Simulation summary

revPBE+D3 run on ordered AlAs0.25P0.25Sb0.5 (Cm) finished: conduction-band effective mass = 0.36 m_e
rev-vdW-DF2 run on ordered W0.5Mo0.5S2 (Pmmn), 2D sheet, 1L nanosheet finished: conduction-band effective mass = 0.43 m_e
PBEsol run on cotunnite-type zirconia finished: conduction-band effective mass = 1.04 m_e
GLLB-SC run on ordered Hf0.5Ti0.5O2 (I41md) finished: conduction-band effective mass = 1.73 m_e
PBE run on MgGeAsP (I212121) finished: conduction-band effective mass = 0.11 m_e
PBEsol run on Mg6SeTe5 (Cm) finished: conduction-band effective mass = 0.19 m_e
PBE run on InGaAlAs3 (P3m1) (remark: doubtful: the gap is so narrow that the bands may be inverted) finished: conduction-band effective mass = 0.03 m_e
rev-vdW-DF2 run on ordered GeTe0.5Se0.5 (Pmc21), 2D sheet, 1L nanosheet (remark: doubtful) finished: conduction-band effective mass = 0.11 m_e